DFT results

compound & space group & system & functional & remark & result \\
\hline
monoclinic ordered Sn$_{0.5}$Ge$_{0.5}$Se$_2$ & C2/m & nanosheet, thickness 1 layer & LDA & - & cleaving energy 0.32 J/m2 \\
tetragonal SrCo$_2$Ge$_2$ & I4/mmm & - & PET-MAD-S 1.6 (machine-learned potential) & - & cell volume per atom 17.4 Å³ per atom \\
monoclinic La$_2$NiSnO$_6$ & P2$_1$/c & - & PBE & - & shear modulus (VRH average) 56.42 GPa; E$_{VRH}$ 149.2 GPa; largest atomic spin magnetic moment 1.553 Bohr magnetons; polycrystalline Poisson's ratio ν (Hill average) 0.322; polycrystalline longitudinal elastic wave velocity v$_l$ 5.582 km/s; polycrystalline shear wave velocity 2.860 km/s \\
ordered Sn$_{0.5}$Ge$_{0.5}$O$_2$ & - & (100) slab, approximately 10 Å in thickness, {110}-oriented with respect to the parent tetragonal axes & PBE+D3(BJ) & - & VBM depth below vacuum 7.62 eV \\
K6InAs3 & P21/m & - & PET-OMat-S (machine-learned potential) & - & elastic Debye temperature θ$_D$ 129.4 K \\
tetragonal Ti$_3$Nb & I4/mmm & (100) surface plane, 5.9 Å thin film & PBEsol & - & density of states within about 0.2 eV of the Fermi energy 1.679 states/eV per atom \\
CrFeO3 & R-3 & neutral Cr vacancy, 40-atom cell, from the pure elements & PBE & - & E$_f$ 4.62 eV \\
Sr3In6PbAs5 & P-62m & middle pair & r2SCAN & doubtful & pair interaction energy (negative = attractive) -0.184 eV \\
monoclinic CaCdI$_4$ & P2/m & - & HSEsol & - & calculated E$_g$ 3.18 eV \\
tetragonal MnGaGe & P4/nmm & - & CHGNet 0.3.0 (machine-learned potential) & doubtful: it relaxed to a cell whose proportions differ from the given one's by over 8% & cell volume per atom 15.6 Å³ per atom \\
tetragonal CuSnO$_2$ & P4mm & nanosheet, layer count 2 & rev-vdW-DF2 & - & average nearest-neighbour interatomic distance 2.020 angstrom; thickness between the outermost atoms 6.056 angstrom; mean layer spacing 4.496 angstrom \\
rhombohedral zinc metasilicate & R32 & Ga incorporated on the Si sublattice, 25% Ga-doped & PBE & - & unit cell dimension a 5.004 angstrom; c 13.15 angstrom; average of the 6 shortest interatomic distances from the doping site 2.025 angstrom; ΔV$_{atom}$/V$_{atom}$ 3.388 % \\
chalcopyrite CuInSe2 & I-42d & (110) surface, 4.1 Å film & PBE+D3 & doubtful: it includes the strain energy of another functional's geometry & γ$_{surf}$ 0.51 J/m2 \\
orthorhombic magnesium diboride & Cmmm & - & r2SCAN & - & density of states within about 0.4 eV of the Fermi energy 0.211 states/eV per atom \\
monoclinic ordered AlP$_{0.4}$As$_{0.6}$ & Cm & (010) surface plane, 5.9 Å thin film & PBEsol & - & average nearest-neighbour interatomic distance 2.381 angstrom; film thickness measured between the outermost atomic centers 4.479 angstrom; shortest nearest-neighbor distance 2.329 angstrom \\
RuIrSi$_2$ & - & (110) slab, ~15 Å thick, outermost Ru replaced by Co & r2SCAN & - & workfunction 4.91 eV \\
Lu3Pt3In2Sn & Amm2 & - & r2SCAN & - & cell volume per atom 20.7 Å³ per atom \\
orthorhombic TiVO$_4$ & Cmmm & (100) surface plane, 6.4 Å thin film & PBEsol & - & average nearest-neighbour interatomic distance 1.819 angstrom; film thickness measured between the outermost atomic centers 6.055 angstrom; shortest nearest-neighbor distance 1.728 angstrom \\
monoclinic RbInBr$_4$ & P2$_1$/c & (010) surface plane, 10.8 Å thin film & PBEsol & - & calculated E$_g$ 2.30 eV \\
orthorhombic ordered Ta$_{0.75}$Nb$_{0.25}$ & Cmmm & (010) surface plane, 4.7 Å thin film & PBE & - & average nearest-neighbour interatomic distance 2.708 angstrom; film thickness measured between the outermost atomic centers 2.167 angstrom; shortest nearest-neighbor distance 2.668 angstrom \\
InGaTe2 & P-6m2 & Pb substituting for In, 1 in 8 & LDA & doubtful: the moment doesn't fit the electron count, so bands are partly filled on this k-mesh & total magnetization of the cell 0.551 Bohr magnetons; largest atomic spin magnetic moment 0.149 Bohr magnetons \\
triclinic ordered Sc$_{0.8}$Al$_{0.1}$In$_{0.1}$N & P-1 & - & LDA & doubtful: it includes the strain energy of another functional's geometry & E$_{form}$ -2.02 eV/atom \\
VGe2Sb & R3m & - & PBEsol & - & density of states within about 0.2 eV of the Fermi energy 0.750 states/eV per atom; Fermi velocity averaged over the Fermi surface 2.505 10⁵ m/s \\
SbTiNbO6 & P-1 & N substituting for O (site 4 of 6), 8.33% N & WC & doubtful & calculated widest DOS gap near the Fermi level E$_F$ 0.983 eV \\
tetragonal SnSi$_2$Ge$_3$ & I-4m2 & - & RPBE & - & directionally averaged hole effective mass (harmonic mean) 0.093 m_0 \\
monoclinic silver plumbite & C2/c & N incorporated on the O sublattice, 25% N-doped & PBE & doubtful & b 9.235 angstrom \\
orthorhombic Cd$_3$CoS$_4$ & Amm2 & neutral S vacancy (next to 2 Cd and 2 Co), 32-atom simulation cell & PBE & - & total magnetization of the cell 9.999 Bohr magnetons; largest atomic spin magnetic moment 2.132 Bohr magnetons \\
monoclinic ordered Si$_{0.25}$Ge$_{0.75}$S$_2$ & C2 & - & PBEsol & - & cell volume per atom 22.6 Å³ per atom \\
tetragonal AlHf$_2$NbO$_8$ & I-4 & - & r2SCAN & - & E$_{form}$ -3.50 eV/atom \\
cubic palladium diselenide & Pa-3 & - & PBEsol & doubtful: it includes the strain energy of another functional's geometry & E$_{form}$ -0.28 eV/atom \\
rhombohedral BiSbTe$_3$ & R3m & nanosheet, thickness 1 layer & LDA & - & calculated E$_g$ 0.70 eV \\
rubidium fluoride & - & (001) slab, ~11 Å thick & r2SCAN & - & VBM depth below vacuum 6.02 eV \\